When AuKC2 in P42/mmc ((001) in-plane biaxial strain of -1.2%) is calculated with EV93, the theoretical min. direct gap is 2.263 eV.